GGA-PBEsol gives the (100) face of WMoIn2As2 (tungsten molybdenum indium arsenide) in C2/m (18.7 Å slab) a γ_surf of 0.67 J m-2.
PET-OMat-S+D3(BJ) (machine-learned potential) gives In2ScAlN4 (indium scandium aluminum nitride) in Cm a volume per atom of 13.9 A^3/atom.
GGA-PBE predicts that the (100) surface of Hf2Mo2CN in Cmmm (3.5 Å film) has a calculated energy gap of 0.00 eV.
GGA-PBE predicts that a neutral Nb antisite on the Zr site (Nb_Zr) in ZrNbO4 (zirconium niobium oxide) in P-4m2 (24-atom cell, chemical potentials of the pure elements) has a ΔEf of 3.25 eV.
r²SCAN gives a Ta-on-W substitution (Ta_W) (site 1 of 4) in intermetallic TiW7 in Cmmm (with 3.57% tantalum) an a-axis lattice constant of 3.169 Å, a b-axis lattice constant of 4.500 Å, a length of lattice vector c of 17.91 Å, a mean dopant-site bond length (CN = 8) of 2.756 Å and a volumetric strain based on volume per atom of 0.302 %.
revPBE+D3(BJ) predicts that the (10-10) face of Cu2InGaO4 (copper indium gallium oxide) in P-3m1 (13.6 Å slab) has an ionization potential of 4.78 eV.
GGA-PBE predicts that the C1 Hf2 N1(010) surface in C2/m (8.1 Å slab) has a workfunction of 3.20 eV.
GGA-PBE predicts that the O6 Si2 Sn1(001) surface in C2/c (10.2 Å slab) has an average nearest-neighbor distance of 1.702 Å, a film thickness measured between the outermost atomic centers of 9.753 Å and a smallest interatomic separation of 1.622 Å.